Computed values

formula	symmetry	case	theory	magnetic moment [μB/atom]
V2CO2	-	sheet	RPBE	0.31
rhenium hexachloride	R-3	at 2 GPa	r2SCAN+rVV10	0.14
Co1 In1 Ni1	P3m1	+1% biaxial strain in the (0001) plane	DFT (LDA)	0.34
Ca2 Ge3 Mn1	Pnnm	-	DFT-PBE	0.00
cobalt tantalate	P42/mnm	spins alternating (001) planes	revTPSS	0.00
O4 V1 Zr1	Pmc21	spins ferromagnetic	rev-vdW-DF2+U	0.17
BaFe2PbO6	P4/mmm	-2.4% biaxial strain in the (001) plane, other dimensions held	RPBE	0.68
Mn2 Ni5 Pt1	Pmmm	-	SCAN	1.35
FePtSb	P-62m	-	AM05	0.90
Cr1 N2 Ta1	P3m1	-	DFT-r2SCAN	0.35
NiAs-type chromium antimonide	-	at 10 GPa	DFT (LDA)	1.04
Bi1 O12 V7	Cm	-	DFT-r2SCAN	0.70
Hf2 O8 Ta1 Ti1	Pmm2	-	DFT-r2SCAN	0.08
Br1 Cl1 H4 Mn1 O2	Cm	-	DFT-r2SCAN	0.56
ordered WReS2.5Se1.5	P3m1	-	PBE+D3(BJ)	0.07
Co1 Mn1 Pd1 Pt5	Pmm2	-	PW91	0.88